Within r2SCAN meta-GGA, ZrCu2Ga (Fm-3m, no. 225) (uniaxial strain ∥ [111]: -2.25%) is found to have a lowest Γ-point phonon frequency excluding acoustic modes (imaginary reported as negative) of 136.4 cm-1. Zn7S2Se3Te2 (R3m, no. 160) was studied in r2SCAN meta-GGA, where its effective mass of electrons equals 0.15 m0. K2NiF4-type dicalcium silicate (I4/mmm, no. 139) ([001], [100] shear strain component = +4.5%) was studied in GGA-PBEsol (remark: without LO-TO splitting), where its maximum zone-center phonon frequency (no LO-TO splitting) equals 737 cm-1. Mo2PdSi3 (Amm2, no. 38) (in the Mo2GeSi3 lattice) was studied in HSE06 hybrid DFT (remark: without LO-TO splitting), where its maximum zone-center phonon frequency (no LO-TO splitting) equals 351 cm-1. Within WC, L10 PtMn (+2.25% (110) biaxial strain) is found to have a density of states N(E) averaged over approximately EF ± 0.4 eV of 0.502 states/eV per atom and a highest spin moment of any atom of 3.672 μ_B. In the lab, unstrained PtMn (tetragonal, P4/mmm) shows an ordered moment of 4.3 μB (for Mn, 290 K). Within HSE06 hybrid DFT, AuZn5 (P-62m, no. 189) (at 10 GPa) (remark: without LO-TO splitting) is found to have a maximum zone-center phonon frequency (no LO-TO splitting) of 236 cm-1. CdPbSeTe (P3m1) (at 3 GPa) was studied in PET-OMat-S+D3(BJ) (machine-learned potential) (remark: without LO-TO splitting), where its maximum zone-center phonon frequency (no LO-TO splitting) equals 178 cm-1. Within GGA-PBEsol, MgAg2SiSe4 (I-42m, no. 121) (uniaxial strain ∥ [001]: -1.5%) is found to have a total energy per atom referenced to zero strain of 0.493 meV atom⁻¹ and a uniaxial stress (tension positive) of -0.422 GPa. ZnHgTe2 (P3m1) (-1.5% biaxial strain in the (11-20) plane) was studied in Stillinger-Weber (force field) (remark: without LO-TO splitting), where its maximum zone-center phonon frequency (no LO-TO splitting) equals 274 cm-1. Within r2SCAN meta-GGA, Ta2GeSi3 (C2, no. 5) is found to have a mean atomic volume of 15 Å^3/atom. Hf2NS (P63/mmc, no. 194) was studied in r2SCAN meta-GGA, where its density of states N(E) averaged over approximately EF ± 0.2 eV equals 0.387 states/eV per atom. AsBi3P2 (Cm, no. 8) was studied in MACE-MPA-0+D3(BJ) (machine-learned potential), where its ω_max(Γ) of the simulation cell equals 235.1 cm-1. ZrCo3B (Pm-3m, no. 221) was studied in HSE12s (remark: without LO-TO splitting), where its maximum zone-center phonon frequency (no LO-TO splitting) equals 675 cm-1. Within GGA-PBEsol, BaSrBi2O2Se3 (Cm, no. 8) (remark: doubtful) is found to have a static dielectric constant κ of 37. TaW2NbP4 (P-6m2, no. 187) was studied in r²SCAN+SOC, where its density of states N(E) averaged over approximately EF ± 0.2 eV equals 0.425 states/eV per atom. Within AM05, MoRu (P4/nmm, no. 129) is found to have a mean atomic volume of 15 Å^3/atom.